crystal, symmetry, case, functional, remark, result
Ti2MoC, C2/m, -, HISS, -, calculated band gap 0.0 eV
rhombohedral ordered GaSe0.5S0.5, No. 160, (0001) in-plane biaxial strain of +2%, rev-vdW-DF2, -, E_strain 6.121 meV per atom; direction-averaged in-plane stress σ_ip (positive for tension) 2.164 GPa
hexagonal YNiGa, No. 187, -, MACE-MPA-0 (machine-learned potential), -, lowest zone-center optical phonon frequency (negative if imaginary) 131.8 1/cm
Rb2AuCl, R-3m, -, r²SCAN, -, electron effective mass 0.45 m0
Mg3CdTeS3, R3m, -0.5% uniaxial strain along [11-20], HSE, -, calculated minimum direct band gap 2.585 eV
TaV2SiC4, P3m1, +1% biaxial strain in the (10-10) plane, PET-OMat-S (machine-learned potential), -, E_strain 2.360 meV per atom; direction-averaged in-plane stress σ_ip (positive for tension) 3.152 GPa
orthorhombic AgCuAu2, No. 25, -, r²SCAN, -, "crystallographic density D_x 14.58 g cm⁻³; average nearest-neighbor distance 2.791 Å; lattice constant a 2.826 Å; b 4.664 Å; cell length c 4.885 Å; ⟨d_NN⟩ (Au site, 12-fold coordination) 2.837 Å"
V2GaC MAX phase, -, -, SevenNet-0 (machine-learned potential), -, lowest zone-center optical phonon frequency (negative if imaginary) 63.20 1/cm
tetragonal SrNi2B2N, No. 139, -, TM, -, formation energy from the elements -0.6 eV/atom
tetragonal NbNi4, No. 87, -, r2SCAN+rVV10, -, mean atomic volume 12 Å³/atom
monoclinic Lu6P3TeSe2, No. 12, -, HSE, -, lowest zone-center optical phonon frequency (negative if imaginary) 74.77 1/cm
MgMnSe2, Cm, -, GGA-PBEsol, not the ground state, maximum spin magnetic moment on a single atom 4.320 μB; direction-averaged hole mass m_h (harmonic mean) 0.354 m0
tetragonal Al4AsTe3, No. 139, -, GGA-PBEsol, -, bulk modulus 66 GPa
CrPb2, P6422, -, LAK, -, spin polarization near the Fermi level 6.40 %; maximum spin magnetic moment on a single atom 4.103 μB
Ba2CoAgC, P4/mmm, at 1.5 GPa, vdW-DF2, without LO-TO splitting, highest optical phonon frequency at Γ 589 1/cm
monoclinic TaInSeCl4, No. 5, -, GGA-PBEsol, -, formation energy from the elements -1.1 eV/atom